Experiment gives unstrained ZnTe (zincblende, F-43m) a density of 5.65 g/cm³ (300 K). HSE06 gives zinc telluride in P6<sub>4</sub>22, No. 181 (-2% equibiaxial strain in (10-10)) a cell parameter along the c axis of 9.531 Å, a density ρ of 6.295 g/cm³, a mean nearest-neighbor separation of 2.667 Å, a min. Zn–1NN distance of 2.659 Å, a longest center-to-vertex distance in the Zn coordination polyhedron of 2.686 Å and a strain along the (10-10) plane normal of 1.533 %.

Experimentally, MgNa4Se6Si2 (C2) has a band gap of 2.85 eV (monoclinic). B1WC predicts that MgNa<sub>4</sub>Se<sub>6</sub>Si<sub>2</sub> in C2, No. 5 has a calculated direct band gap of 3.832 eV.

MS2 gives Ba<sub>3</sub>CaO<sub>8</sub>Pb<sub>2</sub> in P-3m1, No. 164 a calculated direct band gap of 2.274 eV.

WC gives Co<sub>2</sub>CrGaO<sub>6</sub> in R3, No. 146 a calculated band gap of 0.3 eV.

PBEsol predicts that Cd<sub>2</sub>HgO<sub>3</sub> in Imm2, No. 44 has a shear modulus (VRH average) of 10.76 GPa, a polycrystalline Young's modulus (Hill) of 31.17 GPa, a Poisson's ratio ν<sub>H</sub> in the Hill approximation of 0.449, a polycrystalline P-wave velocity of 3.854 km/s, a transverse elastic wave velocity in the polycrystal of 1.173 km/s and a Debye temperature from elastic constants of 155.5 K.

PBEsol predicts that Ga<sub>2</sub>SSe<sub>2</sub> in C2/m, No. 12 (remark: doubtful: the gap is so narrow that the bands may be crossed or inverted) has a calculated direct band gap of 0.383 eV.

PBEsol predicts that Rb2SBr4 in I4/mmm (+3% shear strain between [100] and [001]) has a strain energy per atom of 0.653 meV atom⁻¹ and a shear stress component of 0.193 GPa.

LDA gives Na<sub>2</sub>SSe<sub>3</sub>Ta<sub>2</sub> in P3m1, No. 156 (+2% equibiaxial strain in (0001)) a cell volume per atom of 19 Å³ per atom.

r2SCAN gives InAl5SbAs5 in P3m1 (at 1 GPa) a cell volume per atom of 24 Å³ per atom.

LDA gives joséite-B (Bi<sub>4</sub>STe<sub>2</sub>) a lowest optical-branch frequency at the BZ center (negative for an imaginary mode) of 30.34 cm-1.

PBEsol+DMFT predicts that Fe3In in Fm-3m has a largest paramagnetic-state d-shell local moment at long times of 2.390 Bohr magnetons and a largest instantaneous d-shell magnetic moment of 2.651 Bohr magnetons.

PBEsol predicts that Cd5SSeTe3 in R3m (R3m order with 7% unlike pairs) has a formation energy of -0.4 eV/atom.